crystal & space group & system & functional & remark & result \\
\hline
Cu2InGaSe4 & I-4 & - & r2SCAN & - & mean atomic volume 23.1 Å³ per atom \\
HoSc2Fe9 & #166 & - & r2SCAN & - & mean atomic volume 14.6 Å³ per atom \\
UFeGa & #38 & - & r2SCAN & - & K0 89 GPa \\
Sr6Ga5N (10-14) surface & #167 & - & RPBE & on (10−14), next to Sr & DFT-RPBE NH3 dissociation barrier starting from the gas-phase molecule 0.25 eV; RPBE activation energy for NH3* dissociation 0.76 eV; NH3 dissociation TS energy (RPBE) 0.246 eV \\
V2Ru3Be (01-12) surface & #164 & - & r2SCAN & - & electron work function 3.91 eV \\
Pd4B & #15 & - & r2SCAN & - & theoretical band gap 0.00 eV \\
LiMg6CrO8 & Fm-3m & - & HSE06 & - & theoretical band gap 5.41 eV \\
Nb2Se2S & #11 & - & r²SCAN+D4 & - & D_calc 6.46 g/cm³; E_compound − E_competing phases 88 meV/atom; DOS(EF) 0.43 per eV per atom \\
Cd3ZnTe4 & #121 & - & derived from a search for surface states (r²SCAN) & - & surface-to-bulk band gap ratio (semilocal DFT) 100 % \\
L12 ScPt3 & - & - & r²SCAN, harmonic & - & lowest Γ-point optical phonon frequency (r2SCAN, negative if imaginary) 120 1/cm; r2SCAN wavenumber of the highest optical mode at Γ excluding the non-analytical term 227 1/cm; min. cell-doubling phonon freq. (r2SCAN, imaginary as negative) 87 1/cm; largest imaginary phonon frequency (r2SCAN, given as negative, 0 if none) 0 1/cm; highest frequency in the r²SCAN phonon dispersion 267 1/cm; r²SCAN mean phonon frequency 147 1/cm \\
NiPtGe2 & #11 & - & r²SCAN, harmonic & - & lowest Γ-point optical phonon frequency (r2SCAN, negative if imaginary) 78 1/cm; r2SCAN wavenumber of the highest optical mode at Γ excluding the non-analytical term 266 1/cm; min. cell-doubling phonon freq. (r2SCAN, imaginary as negative) 54 1/cm; largest imaginary phonon frequency (r2SCAN, given as negative, 0 if none) 0 1/cm; highest frequency in the r²SCAN phonon dispersion 272 1/cm; r²SCAN mean phonon frequency 159 1/cm \\
TlTcO3 & #221 & neutral Va_O, O-rich & r2SCAN & - & defect formation enthalpy ΔHf 3.27 eV \\